First-principles data

At the r²SCAN+rVV10//rev-vdW-DF2 level, an adlayer of acac on Mo(321) (1.67 nm² cell, acac: acetylacetonate) (remark: not checked against measurements) shows an E_f/adsorbate (mean) at 0.6 per nm², gas references CH4, H2O and H2 of 2.20 eV, an E_f/adsorbate (mean) at 1.2 per nm², gas references CH4, H2O and H2 of 2.20 eV, an E_f/adsorbate (mean) at 1.8 per nm², gas references CH4, H2O and H2 of 2.24 eV, an E_f/adsorbate (mean) at 2.4 per nm², gas references CH4, H2O and H2 of 2.29 eV, an E_f/adsorbate (mean) at 3.0 per nm², gas references CH4, H2O and H2 of 2.76 eV and an E_f/adsorbate (mean) at 3.6 per nm², gas references CH4, H2O and H2 of 3.00 eV.